- Sc2CoPd (P4/mmm): MACE-MPA-0 (machine-learned potential) lowest optical phonon at the zone centre (negative if imaginary) 115.9 cm⁻¹
- Zn6S3Se2Te (P-4m2): PET-OMat-S (machine-learned potential) lowest optical phonon at the zone centre (negative if imaginary) 42.40 cm⁻¹, mean lattice thermal conductivity at 300 K 9.195 W/(m K), lattice thermal conductivity across the c axis at 300 K 9.885 W/(m K), lattice thermal conductivity along the c axis at 300 K 7.816 W/(m K), mean lattice thermal conductivity at 300 K with a single isotope of each element 9.512 W/(m K)
- MgCoGa (I4mm), on the lattice of MgRuGa: SevenNet-0 (machine-learned potential) lowest optical phonon at the zone centre (negative if imaginary) 138.7 cm⁻¹
- cubic BiSnAu (F-43m): r²SCAN lowest optical phonon at the zone centre (negative if imaginary) 75.13 cm⁻¹